Computed values

MnFe₃ (P4/mmm, no. 123)
functional: DFT (PBE)
magnetic moment: 1.78 μB per atom

TaNbP₂ (C2/m, no. 12)
functional: MACE-MPA-0 (machine-learned potential)
ΔEf: -0.62 eV per atom

CrFeCl₃Br₃ (R3, no. 146)
functional: rev-vdW-DF2
ΔEf: -0.96 eV per atom

Ti4SiN3 (P63/mmc)
functional: PET-OMat-S (machine-learned potential)
bulk modulus: 220 GPa

Ga₄As₃Sb (R3m, no. 160)
functional: r2SCAN meta-GGA
cell volume per atom: 24.3 Å^3/atom

K₄LiAlF₈ (C2/m, no. 12)
functional: DFT (PBE)
calculated Eg^dir: 5.733 eV

Sr₂TiNbO₆ (I4/m, no. 87)
functional: vdW-DF2
DOS near EF (about ±0.2 eV): 0.220 states/eV per atom

HfVO4 (P-421m)
functional: SevenNet-l3i5 (machine-learned potential)
cell volume per atom: 11.5 Å^3/atom

strontium disilicide (P-3m1, no. 164)
functional: WC
bulk modulus: 58 GPa
measured: SrSi2 (SrSi2 type, P4332): bulk modulus = 50.3 GPa

LiGaTe2 (R-3m)
functional: SCAN
cell volume per atom: 24.6 Å^3/atom

lanthanum yttrium oxide (P3m1, no. 156)
functional: DFT (PBE)
ε(0): 24.2
measured: LaYO3 (Pnma): static permittivity = 29 (film, La2O3 and Y2O3 combined 1:1)

TaFe₂ (Fd-3m, no. 227)
functional: SevenNet-0 (machine-learned potential)
bulk modulus: 158 GPa